First-principles data

the reaction Ru(CH3C(CH)CHC(CH2)CH3)(EtCp)* → Ru(EtCp)* + CH3C(CH)CHC(CH2)CH3* on Ru(0001) was studied in RPBE//rev-vdW-DF2 (remark: the barrier may be far too high, as the path may not begin at the reactant's lowest pose), where its energy barrier for the surface reaction from the adsorbed initial state equals 0.33 eV.
the gas-phase reaction SiClF3 → SiF3 + Cl was studied in a collision-limit estimate on CCSD(T)//PBE0-D3(BJ) with Lindemann falloff (remark: not checked against measurements), where its log10 of the upper limit to the rate constant in s⁻¹ at 300 °C in 100 Pa of N₂ equals -28.0.